Compound, Case, Functional, Lattice constant a [Å], Mean distance from the doped site to its 6 nearest neighbours [Å], Change in volume per atom [%]
C-type yttria, "Ru on the Y site (site 1 of 2), 1 out of 16", r²SCAN, 10.55, 2.141, -1.808